free-electron attachment to gas-phase Zr(SH) producing the atomic zirconium anion and neutral SH / ωB97M-V//ωB97X-D3(BJ) (remark: not checked against measurements; a ground state's spin is unsure; an atom's spin-orbit lowering may be too small; the neutral has a lower form) / thermochemical onset at 0 K: 3.12 eV
formation of the SiH(OSiH₃)⁺/H⁻ ion pair in electron collisions with free SiH₂(OSiH₃) molecules / B2GP-PLYP-D3(BJ)//ωB97X-D3(BJ) (remark: not checked against measurements) / thermochemical onset at 0 K: 10.17 eV
gas-phase ion-pair formation e⁻ + SiMe3(OH) → SiMe2(OH)⁺ + CH3⁻ + e⁻ / r2SCAN-D4//ωB97X-D3(BJ) (remark: not checked against measurements) / thermochemical onset at 0 K: 10.05 eV
dissociative electron attachment to gas-phase TaBr₅ yielding Br⁻ and TaBr₄ / CCSD(T)//ωB97X-D3(BJ) (remark: not checked against measurements) / thermochemical onset at 0 K: -0.48 eV
gas-phase dissociative electron attachment e⁻ + TiCpH → TiCp⁻ + H / PBE0-D3(BJ)//ωB97X-D3(BJ) (remark: not checked against measurements; a ground state's spin is unsure) / thermochemical onset at 0 K: 2.70 eV
H⁻ + CHClCH⁺ (rearranged) ion-pair channel of gas-phase C₂H₃Cl under electron impact, parent molecule: chloroethylene / PBE0-D3(BJ)//ωB97X-D3(BJ) (remark: not checked against measurements) / thermochemical onset at 0 K: 12.05 eV
the gas-phase dissociative ionization e⁻ + BClBr → BCl + Br⁺ + 2 e⁻ / r2SCAN-D4//ωB97X-D3(BJ) (remark: not checked against measurements) / thermochemical onset at 0 K: 14.97 eV
gas-phase dissociative ionization e⁻ + Sn(iPr)(NMe2) → Sn(iPr)⁺ + NMe2 + 2 e⁻ / ωB97M-V//ωB97X-D3(BJ) (remark: not checked against measurements) / thermochemical onset at 0 K: 9.23 eV
the gas-phase dissociative ionization e⁻ + SiClBr2 → SiBr2⁺ + Cl + 2 e⁻ / PBE0-D3(BJ)//ωB97X-D3(BJ) (remark: not checked against measurements) / thermochemical onset at 0 K: 12.11 eV
gas-phase dissociative electron attachment e⁻ + YMeCl2 → YMeCl⁻ + Cl / PBE0-D3(BJ)//ωB97X-D3(BJ) (remark: not checked against measurements) / thermochemical onset at 0 K: 4.20 eV
the gas-phase dissociative electron attachment e⁻ + iPr-amd → CH3CNCH(CH3)2⁻ + NiPr, parent molecule: the neutral radical of the N,N'-diisopropylacetamidinato ligand / r2SCAN-D4//ωB97X-D3(BJ) (remark: not checked against measurements) / thermochemical onset at 0 K: 2.86 eV
gas-phase ion-pair formation e⁻ + NbMe3 → NbMe2⁺ + CH3⁻ + e⁻ / ωB97M-V//ωB97X-D3(BJ) (remark: not checked against measurements) / thermochemical onset at 0 K: 9.38 eV
electron-impact ion-pair formation from gas-phase SeO₂(OH)₂ yielding SeO₂(OH)⁺ and OH⁻ / PBE0-D3(BJ)//ωB97X-D3(BJ) (remark: not checked against measurements) / thermochemical onset at 0 K: 11.54 eV
gas-phase dissociative electron capture by [TaF₅(py)] producing [TaF₅]⁻ and neutral pyridine, py: pyridine / ωB97M-V//ωB97X-D3(BJ) (remark: not checked against measurements) / thermochemical onset at 0 K: 0.28 eV
the gas-phase dissociative ionization e⁻ + AlH(NMe2) → Al(NMe2) + H⁺ + 2 e⁻ / B2GP-PLYP-D3(BJ)//ωB97X-D3(BJ) (remark: not checked against measurements) / thermochemical onset at 0 K: 15.32 eV
dissociative electron ionisation of an isolated GeFI₂ molecule giving neutral GeI₂, F⁺ and 2 outgoing electrons / CCSD(T)//ωB97X-D3(BJ) (remark: not checked against measurements) / thermochemical onset at 0 K: 20.77 eV